[rev-vdW-DF2] MoF6 adsorbed on bare NiAl(110), coverage 1.08 per nm², intact (remark: partly dissociated, with a bond stretched by over 18%): length of the shortest adsorbate-to-surface Mo-Ni bond = 2.44 Å